First-principles data

r2SCAN+D3(BJ) gives neutral antisite W on the Ta sublattice in TaWS₃Se [P3m1] (24-atom cell) a mean radial displacement of the defect's first coordination shell (positive outward) of -0.030 Å and a largest atomic shift in the host crystal of 0.049 Å. PBEsol predicts that a neutral Cd-on-Se antisite in CdAl2Se4 [Fd-3m] (28-atom cell) has a mean radial displacement of the defect's first coordination shell (positive outward) of 0.155 Å and a largest atomic shift in the host crystal of 0.232 Å. PBEsol predicts that a neutral In vacancy in Cu2InAlSe4 [I-4] (32-atom cell) has a mean radial displacement of the defect's first coordination shell (positive outward) of -0.217 Å and a largest atomic shift in the host crystal of 0.221 Å. PBEsol gives a neutral As vacancy (site 2 of 4) in In₂Al₅As₇ [I4̄m2] (28-atom cell) a mean radial displacement of the defect's first coordination shell (positive outward) of -0.178 Å and a largest atomic shift in the host crystal of 1.133 Å. r²SCAN gives a neutral B vacancy in cristobalite-type boron phosphate [I4̄] (30-atom cell) a mean radial displacement of the defect's first coordination shell (positive outward) of 0.111 Å and a largest atomic shift in the host crystal of 0.193 Å. PBEsol predicts that a neutral O vacancy (site 1 of 4) in BST50 [P4mm] (30-atom cell) has a mean radial displacement of the defect's first coordination shell (positive outward) of 0.142 Å and a largest atomic shift in the host crystal of 0.172 Å. PBE+D3(BJ) gives neutral antisite S on the Sn sublattice in TiSnS₄ [P2/m] (24-atom cell) a mean radial displacement of the defect's first coordination shell (positive outward) of -0.092 Å and a largest atomic shift in the host crystal of 0.211 Å. PBE predicts that a neutral Mo vacancy (site 1 of 4) in W₃Mo₅ [Pmmm] (32-atom cell) has a mean radial displacement of the defect's first coordination shell (positive outward) of -0.017 Å and a largest atomic shift in the host crystal of 0.030 Å.